Sc5Ge3 (scandium germanide) (P63/mcm) / r2SCAN / contribution of {0001} to the surface area of the equilibrium crystal shape (ECS) 1.5 %
ordered TbTe0.25S0.75 (P63/mmc) / r2SCAN / contribution of {0001} to the surface area of the equilibrium crystal shape (ECS) 5.6 %
PbAs2O6 (P-31m) / r2SCAN / contribution of {0001} to the surface area of the equilibrium crystal shape (ECS) 15.8 %
β-divanadium nitride / r2SCAN / contribution of {0001} to the surface area of the equilibrium crystal shape (ECS) 2.1 %
La10Pb3Sb3 (lanthanum lead antimonide) (P-62m) / r²SCAN+rVV10 / contribution of {0001} to the surface area of the equilibrium crystal shape (ECS) 6.3 %
ThRh2In (P63/mmc) / r2SCAN / contribution of {0001} to the surface area of the equilibrium crystal shape (ECS) 0.2 %
RbSc2Cl6 (C2/m) / r2SCAN / contribution of {0001} to the surface area of the equilibrium crystal shape (ECS) 5.2 %
Sc2TiN3 (P-3m1) / r2SCAN / contribution of {0001} to the surface area of the equilibrium crystal shape (ECS) 0.0 %
Zr4SiC3 (P63/mmc) / r2SCAN / contribution of {0001} to the surface area of the equilibrium crystal shape (ECS) 18 %
HgAs2O6 (P-31m) / r2SCAN / contribution of {0001} to the surface area of the equilibrium crystal shape (ECS) 0.0 %
La-Nd-Al compound LaNdAl6 (P-6m2) / r2SCAN / contribution of {0001} to the surface area of the equilibrium crystal shape (ECS) 2.6 %
Zr3GeN2 (P63/mmc) / r2SCAN / contribution of {0001} to the surface area of the equilibrium crystal shape (ECS) 2.9 %
Er4P3I (P63/mmc) / r2SCAN / contribution of {0001} to the surface area of the equilibrium crystal shape (ECS) 58.5 %
La-Pb compound La5Pb3 (P63/mcm) / r2SCAN / contribution of {0001} to the surface area of the equilibrium crystal shape (ECS) 4.3 %
yttrium monotelluride (YTe) (P63/mmc) / r²SCAN+rVV10 / contribution of {0001} to the surface area of the equilibrium crystal shape (ECS) 4.1 %
Sc6FeTe2 (P-62m) / r2SCAN / contribution of {0001} to the surface area of the equilibrium crystal shape (ECS) 0.0 %
ScIr2O6 (scandium iridium oxide) (P21/m) / r2SCAN / contribution of {0001} to the surface area of the equilibrium crystal shape (ECS) 3.9 %
Y3InN2 (yttrium indium nitride) (P63/mmc) / r2SCAN / contribution of {0001} to the surface area of the equilibrium crystal shape (ECS) 11.2 %
Li-Mg compound LiMg7 (P-6m2) / r2SCAN / contribution of {0001} to the surface area of the equilibrium crystal shape (ECS) 21.3 %
LiEuCu2Ge2 (lithium europium copper germanide) (P-3m1) / r2SCAN / contribution of {0001} to the surface area of the equilibrium crystal shape (ECS) 0.7 %
LaHg5 (P-62m) / r2SCAN / contribution of {0001} to the surface area of the equilibrium crystal shape (ECS) 14.1 %
Sc2GaTe (scandium gallium telluride) (P63/mmc) / r²SCAN+rVV10 (remark: with most of the surface rearranged) / contribution of {0001} to the surface area of the equilibrium crystal shape (ECS) 0.8 %
Nb3S4 (niobium sulfide) (P63/m) / r2SCAN / contribution of {0001} to the surface area of the equilibrium crystal shape (ECS) 0.0 %
Ti-Ta-Ni compound TiTaNi6 (P-6m2) / r2SCAN / contribution of {0001} to the surface area of the equilibrium crystal shape (ECS) 11.4 %
ScHf5 (P-62m) / r2SCAN / contribution of {0001} to the surface area of the equilibrium crystal shape (ECS) 8.1 %